- CuInUSe3 (Cmcm): r2SCAN+rVV10 electron density-of-states effective mass 2.5 m_e, effective density of states for electrons at room temperature 1e+20 cm^-3, splitting between the lowest CB and the next like-spin CB 0.21 eV, valence-band hole effective mass 0.58 m_e, hole density-of-states effective mass 0.57 m_e, valence-band effective DOS at room temperature 1.1e+19 cm^-3